Simulation summary

Formula & Case & Functional & Remark & Electrostatic potential step (vacuum above minus below) [mV] & Interlayer shear mode of rigid layers [cm-1] & Interlayer breathing mode of rigid layers [cm-1] \\
\hline
PtSSe (Se-Pt-S from the bottom) on GaS bilayer with the GaS layer on AbbA and the PtSSe layer on CaB sites & stacking listed bottom to top, anions in uppercase, layers strained to a common in-plane lattice constant & rev-vdW-DF2 & not checked against measurements & -774.1 & 16.4 & 27.7 \\